Ta2C [#164], Ge diffusing by the vacancy mechanism, substituting for Ta, as a complex with a vacant Ta site / r²SCAN / μ(Ge) at the transition state: 0 μB / saddle-point relaxation volume: -3.5 Å³ / minimum Ge-C distance at the transition state: 2.18 Å / minimum Ge-Ta distance at the transition state: 2.62 Å